Calculations on neutral Pd on the Y site (Pd_Y) (8-fold site) in Y₃Ir₂Pd (space group Cmmm, #65) (24-atom supercell, elemental reference states) with r²SCAN yield a formation energy of 1.7 eV.

Calculations on a two-dimensional (2D) nanosheet of α-zirconium(II) iodide (2 layers thick) with DFT-LDA yield an IP of 4.2 eV.

With HSE, we obtain for the (100) RbBa₂TaO₅ surface (space group Immm, #71) (slab thickness = 8.1 Å) an electron affinity χ of 0.8 eV.

Calculations on Pb4S3Se (space group P21/m) with N12-SX yield a calculated Eg of 1.0 eV.